formula, space group, system, theory, cell volume per atom [Å³/atom]
monoclinic LuScTa2O8, C2, -3% (001) biaxial strain, MACE-MPA-0 (machine-learned potential), 11.3
Pd3Ge, Fm-3m, at 15 GPa, r2SCAN, 13.8
hexagonal Na2AlBC2, P-6m2, -, PBEsol, 12.5
monoclinic ordered Sn0.5Si0.5O2, P2, [100] axis strained uniaxially by +1.5%, rigid-ion Morse (force field), 14.8
VTaCSi, R3m, at 10 GPa, PBEsol, 12.1
HfZr3S8, I-42m, -, PBEsol, 20.1
hexagonal TbFe6Sn4Ge2, P6/mmm, -, PBE, 16.4
orthorhombic ordered Ga0.5Al0.5P, Pmc21, [001] axis strained uniaxially by +2.4%, GFN1-xTB (tight binding), 22.3